First-principles data

* Ti3SnO8 (Cmmm): DFT (r2SCAN) E$_{ST}$(h⁺) 0.202 eV, depth of the hole polaron level 1.05 eV